Computed values

When spinel CuGa2O4 (Fd-3m) is calculated with HLE17, the electronic density of states near the Fermi level (within about 0.4 eV) is 0.421 states/eV per atom, the spin polarization ratio near the Fermi energy is -95.34 % and the largest local spin magnetic moment μ_spin is 0.553 Bohr magnetons.
When LaAgPt2Al2 (Cccm) is calculated with r2SCAN+SOC (remark: doubtful), the electronic density of states near the Fermi level (within about 0.4 eV) is 0.503 states/eV per atom.
When Ta₂Nb₃TiC₆ (P3m1, trigonal) is calculated with optB88-vdW, the electronic density of states near the Fermi level (within about 0.4 eV) is 0.342 states/eV per atom.
We ran SG4 on TaRu (Pmmn, orthorhombic) (using the MoRu cell parameters) and found that its electronic density of states near the Fermi level (within about 0.4 eV) is 1.073 states/eV per atom, its isotropically averaged Drude plasma energy is 6.630 eV and its orientation-averaged ρλ product is 5.652 10⁻¹⁶ Ω m².
We ran GGA-PBEsol on Sr3CaAg6In2 (Pm) and found that its electronic density of states near the Fermi level (within about 0.4 eV) is 0.544 states/eV per atom, its maximum zone-centre vibrational frequency of the computational cell is 156.4 1/cm and its formation energy referenced to the Cm phases of Sr₂Ag₃In and Ca₂Ag₃In is 2.816 meV/atom.
When W₂Ti₂S₇Se (P3m1, trigonal) ((0001) in-plane biaxial strain of +3%, no out-of-plane cell relaxation) is calculated with DFT-LDA, the electronic density of states near the Fermi level (within about 0.4 eV) is 0.331 states/eV per atom.
When MnAl2 (P4/mmm) is calculated with DFT-LDA, the electronic density of states near the Fermi level (within about 0.4 eV) is 0.741 states/eV per atom, the spin polarization ratio near the Fermi energy is 12.36 % and the largest local spin magnetic moment μ_spin is 1.014 Bohr magnetons.
We ran GGA-PBEsol on ZrTi₃Ta₄Si₄ (Amm2, orthorhombic) (remark: doubtful: it relaxed to a cell whose proportions differ from the given one's by over 8%) and found that its electronic density of states near the Fermi level (within about 0.4 eV) is 0.581 states/eV per atom, its maximum zone-centre vibrational frequency of the computational cell is 409.5 1/cm and its formation energy referenced to the I4/mmm phases of ZrTaSi and TiTaSi is 14.26 meV/atom.
When ZrSnPt₃Se₁₀ (P3m1, trigonal) (under 6 GPa pressure) is calculated with GFN1-xTB (tight binding), the electronic density of states near the Fermi level (within about 0.4 eV) is 0.519 states/eV per atom.
We ran BEEF-vdW on Nb₄Pt (Fmmm, orthorhombic) and found that its electronic density of states near the Fermi level (within about 0.4 eV) is 1.079 states/eV per atom.
We ran HSE12s on Nb2Te (P4/nmm) and found that its electronic density of states near the Fermi level (within about 0.4 eV) is 0.563 states/eV per atom.
When Ag3AsO4 (P-43n) (+2% biaxial strain in the (001) plane) is calculated with SCAN, the electronic density of states near the Fermi level (within about 0.4 eV) is 0.262 states/eV per atom.
We ran HSE on Ir3Ge (I4/mcm) and found that its electronic density of states near the Fermi level (within about 0.4 eV) is 0.407 states/eV per atom, its arithmetic mean of the Voigt and Reuss shear moduli is 138.4 GPa, its Hill-averaged Young's modulus is 363.2 GPa, its C11 is 502.2 GPa, its C12 is 228.5 GPa and its C13 is 226.7 GPa.
We ran DFT-LDA on BaCaMo₄O₈ (Amm2, orthorhombic) (under uniaxial strain of +3.6% in the [001] direction, other dimensions fixed) and found that its electronic density of states near the Fermi level (within about 0.4 eV) is 0.341 states/eV per atom.
We ran DFT-LDA on VNb5N6 (P-62m) and found that its electronic density of states near the Fermi level (within about 0.4 eV) is 0.262 states/eV per atom.
When Nb3MoS8 (R3m) is calculated with vdW-DF3-opt2, the electronic density of states near the Fermi level (within about 0.4 eV) is 0.645 states/eV per atom.
We ran GGA-PBEsol on Ni₂SnPb₇ (C2, monoclinic) and found that its electronic density of states near the Fermi level (within about 0.4 eV) is 0.571 states/eV per atom and its maximum zone-centre vibrational frequency of the computational cell is 173.3 1/cm.
We ran r²SCAN on CoNiMn₂ (P4/mmm, tetragonal) and found that its electronic density of states near the Fermi level (within about 0.4 eV) is 0.472 states/eV per atom, its spin polarization ratio near the Fermi energy is 56.86 %, its maximum zone-centre vibrational frequency of the computational cell is 310.9 1/cm, its largest local spin magnetic moment μ_spin is 3.484 Bohr magnetons and its formation energy referenced to the Pm3̄m phases of NiMn and CoMn is -41.44 meV/atom.
We ran HSE on TiZn₂Si (C2/m, monoclinic) and found that its electronic density of states near the Fermi level (within about 0.4 eV) is 0.249 states/eV per atom.
We ran DFT-LDA on Ni8AgAu (P2/m) and found that its electronic density of states near the Fermi level (within about 0.4 eV) is 1.509 states/eV per atom, its spin polarization ratio near the Fermi energy is -57.06 % and its largest local spin magnetic moment μ_spin is 0.629 Bohr magnetons.
We ran vdW-DF2 on NbWMo₄ (P1̄, triclinic) and found that its electronic density of states near the Fermi level (within about 0.4 eV) is 0.584 states/eV per atom.
We ran r2SCAN+D3(BJ) on 4Hb-tantalum(IV) sulfide (-0.5% (0001) biaxial strain) and found that its electronic density of states near the Fermi level (within about 0.4 eV) is 0.504 states/eV per atom, its E_strained − E_unstrained is 0.776 meV/atom and its average of the two in-plane principal stresses (tension taken as positive) is -1.306 GPa.
When SrZn₂Si₂N (Fmmm, orthorhombic) is calculated with vdW-DF3-opt1, the electronic density of states near the Fermi level (within about 0.4 eV) is 0.205 states/eV per atom.
When Ga₄AlBN₂As₄ (Cm, monoclinic) is calculated with HSEsol, the electronic density of states near the Fermi level (within about 0.4 eV) is 0.046 states/eV per atom and the formation energy referenced to the P3m1 phases of Ga₂AlNAs₂ and Ga₂BNAs₂ is 20.62 meV/atom.
When Pd₄Cu (Fmmm, orthorhombic) is calculated with optB88-vdW, the electronic density of states near the Fermi level (within about 0.4 eV) is 1.418 states/eV per atom.
When CoAl2 (Fm-3m) is calculated with r²SCAN, the electronic density of states near the Fermi level (within about 0.4 eV) is 0.578 states/eV per atom, the arithmetic mean of the Voigt and Reuss shear moduli is 53.54 GPa, the Hill-averaged Young's modulus is 140.8 GPa, the C11 is 206.9 GPa, the C12 is 87.30 GPa and the C44 is 49.72 GPa.
We ran r²SCAN on Au₂Ag₈InSb (C2/m, monoclinic) (remark: doubtful) and found that its electronic density of states near the Fermi level (within about 0.4 eV) is 0.242 states/eV per atom and its formation energy referenced to the Cmmm phases of AuAg₄In and AuAg₄Sb is 0.551 meV/atom.
As measured, MnAlGe (P4/nmm) has an ordered moment of 1.7 μB (Cu2Sb type, for Mn, M(I) site). When Cu2Sb-type MnAlGe (P4/nmm) is calculated with HSE, the electronic density of states near the Fermi level (within about 0.4 eV) is 0.298 states/eV per atom, the spin polarization ratio near the Fermi energy is -18.45 % and the largest local spin magnetic moment μ_spin is 3.848 Bohr magnetons.
We ran r²SCAN on CuAuSn (P4₂/mmc, tetragonal) and found that its electronic density of states near the Fermi level (within about 0.4 eV) is 0.357 states/eV per atom and its maximum zone-centre vibrational frequency of the computational cell is 201.3 1/cm.
When WC-type vanadium mononitride is calculated with HSE, the electronic density of states near the Fermi level (within about 0.4 eV) is 0.069 states/eV per atom.
When Mg2InHf3Ir6 (Immm) is calculated with HSEsol, the electronic density of states near the Fermi level (within about 0.4 eV) is 0.195 states/eV per atom.
We ran r2SCAN+SOC on ZrAu₂Al (Immm, orthorhombic) and found that its electronic density of states near the Fermi level (within about 0.4 eV) is 0.310 states/eV per atom.